Rb$_2$ZnSnTe$_4$ (I-42m), -1.5% uniaxial strain along [001] / sX-LDA / calculated smallest direct gap: 1.539 eV / hole mass (harmonic mean over directions): 0.686 m_e
Cs$_2$KMoF$_6$ (Fm-3m) / HSE06 / volume: 20.0 Å³ per atom
Mn$_2$Ga$_2$Se$_5$ (P-3m1) / LDA (remark: not the ground state; without LO-TO splitting) / highest zone-center phonon frequency: 287 cm⁻¹
HfO2 (P42/nmc) / AK13 (remark: doubtful) / hole mass (harmonic mean over directions): 1.886 m_e
Mg2HgZnSe3S (Cm), at 1.5 GPa / r²SCAN / hole mass (harmonic mean over directions): 0.388 m_e
TiMoTaC$_3$ (C2) / PBEsol / density of states within about 0.4 eV of the Fermi level: 0.387 states/eV per atom
Ni12SnSi3 (P4/mmm) / r²SCAN / density: 8.612 g/cm³ / mean distance to the nearest neighbour: 2.443 Å / lattice constant a: 3.532 Å / lattice constant c: 14.02 Å / mean distance from the Sn site to its 12 nearest neighbours: 2.586 Å
Cd$_5$ZnSSe$_5$ (P3m1), -3% biaxial strain in the (0001) plane, other dimensions held / PBEsol / hole mass (harmonic mean over directions): 0.190 m_e / mean in-plane stress, positive in tension: -4.006 GPa